r²SCAN + SOC run on Li6NBr3 in Ibca finished: spin splitting of the valence band = 0.00 meV, valence-band spin-splitting coefficient α = 0.00 eV Å, SOC-induced conduction-band spin splitting = 0.00 meV, linear spin-splitting coefficient of the conduction band = 0.00 eV Å
r2SCAN meta-GGA run on monoclinic Cu2SiS3 finished: elastic constant C46 = -1.8 GPa
r²SCAN+rVV10 run on SnBr2 (tin(II) bromide) in P63/m finished: volume per atom = 31.8 Å³/atom
r2SCAN meta-GGA run on Fr2NaAl3F12 in R-3m finished: theoretical smallest valence-to-conduction band separation at the same k-point = 7.82 eV, theoretical electronic band gap E_g with SOC included = 7.76 eV, theoretical E_g^dir (with SOC) = 7.76 eV
r2SCAN meta-GGA run on Y2Ni3GaSn4 in P-4m2 finished: interband ε_2 at 3 eV = 15, interband ε_2 at 5 eV = 9.8
r²SCAN shifted to the HSE06 gap run on K2ThMo3O12 in C2/c finished: photon energy hν at the 1 per micron onset of direct absorption = 5.06 eV, theoretical energy difference ΔE (absorption onset minus band gap) = 0.02 eV, photon energy hν at the 10 per micron onset of direct absorption = 5.40 eV, direct-transition absorption coefficient α(589 nm) = 0.00 per μm, theoretical maximum power conversion efficiency of a 0.5 μm thick solar cell from direct absorption = 0.0 %
r2SCAN meta-GGA run on LaCu3Al5 in Cmcm finished: ρλ along the worst axis = 50.4 ×10⁻¹⁶ Ω m²
r²SCAN+rVV10 run on Ta2NbSe2S4 in P3m1 finished: mean Bader atomic volume of tantalum = 12.8 Å3, mean Bader atomic volume of niobium = 13.5 Å3, mean Bader atomic volume of selenium = 27.0 Å3, mean Bader atomic volume of sulfur = 24.4 Å3